r2SCAN gives As₄HfNi₂Pd₂Zr₂ [Pm] a maximum ρλ over the transport axes of 208 ×10⁻¹⁶ Ω m².

r2SCAN gives Sc3Ni2IrSn3 [P-62m] a closest Ni–Sn contact distance of 2.63 Å, a closest Ir–Sn contact distance of 2.72 Å and a closest Sc–Ir contact distance of 2.85 Å.

r2SCAN gives Co₅Fe₂ [C2/m] a net magnetization of 2.2 μ_B/atom.

r2SCAN+rVV10 gives C₈H₁₈N₂S [P1̄] an electron m* at 7° relative to the a axis of 4.5 m0, an electron effective mass in a direction tilted 8 degrees from the perpendicular to the ab plane of 14 m0 and an electron effective mass me* (6° off the b-axis) of 26 m0.